First-principles data

| crystal | system | theory | remark | Bader charge of I (ground state) [e] | Bader charge of I (with the core hole, counting its charge) [e] | adsorbate's gain of Bader electrons with the core hole (which overstates the charge transfer) |
|---|---|---|---|---|---|---|
| bare TiN (100) substrate | I atom (bonded to Ti of the surface) of the adsorbed product of the step SiH2I2 → SiH2I* + I*, coverage 0.86 per nm² | r²SCAN on r²SCAN+rVV10 geometries | the program warned about the relaxation's electronic state; the product may have lower forms | -0.63 | 0.00 | 0.46 |